DFT results

With DFT (PBEsol), we obtain for PbGeSO6 (space group P312) a directional harmonic mean hole mass ⟨1/mh*⟩⁻¹ of 0.596 mₑ, a G_VRH of 60.87 GPa, an E_Hill of 158.3 GPa, an elastic stiffness c11 of 282.1 GPa and an elastic stiffness c12 of 120.8 GPa.